Computed values

Cd4MgO5 in Cm, no. 8 was studied in r²SCAN, where its calculated E_g (direct) equals 0.550 eV.
Within r²SCAN, K3SbS4 in I-43m, no. 217 is found to have a conduction-band effective mass of 0.62 mₑ.